Simulation summary

crystal & symmetry & system & functional & result \\
\hline
α-BaCaAlF7 & - & conduction electrons & HSE06 + SOC & absolute Seebeck coefficient S(T = 600 K) at doping level N = 1e+18 cm⁻³ -500 μV/K; absolute Seebeck coefficient S(T = 600 K) at doping level N = 1e+19 cm⁻³ -304 μV/K; absolute Seebeck coefficient S(T = 600 K) at doping level N = 1e+20 cm⁻³ -127 μV/K \\
monoclinic GeSiS3 & P21/c, monoclinic & conduction electrons & r2SCAN + SOC & absolute Seebeck coefficient S(T = 600 K) at doping level N = 1e+21 cm⁻³ -41 μV/K \\